| formula | symmetry | case | theory | DFT-r2SCAN adsorption energy of atomic fluorine [eV] |
|---|---|---|---|---|
| Ti4Au4C3 | P-3m1 | (0001) surface | DFT (r2SCAN) | 0.76 |
| Zr2Ge | I4/mcm | - | DFT (r2SCAN) | -2.51 |
| FeAuB(010) surface | Cmcm, orthorhombic | - | DFT (r2SCAN) | 0.48 |
| γ2-Mn5Al8 | R3m | (10-11) surface | DFT (r2SCAN) | -2.07 |
| GaAl12(13-4-2) surface | R-3, rhombohedral | slab: large | DFT (r2SCAN) | -1.51 |
| Zr3Hg2C2(0001) surface | R-3m, rhombohedral | slab: large | DFT (r2SCAN) | -0.49 |
| Ti3Pt2C2 | R-3m | (11-20) surface, slab: large | DFT (r2SCAN) | -2.83 |
| Pd2AuAl(001) surface | P4/nmm, tetragonal | - | DFT (r2SCAN) | 0.71 |
| Ti4Ge2C3(0001) surface | P-3m1, trigonal | slab: large | DFT (r2SCAN) | -0.69 |
| Ti5Au4C4 | R-3m | (0001) surface, slab: large | DFT (r2SCAN) | 0.75 |
| Ti2GaGe2Sb(010) surface | Cmcm, orthorhombic | slab: large | DFT (r2SCAN) | -0.37 |
| B11 TiAu | P4/nmm | (001) surface, slab: large | DFT (r2SCAN) | -1.03 |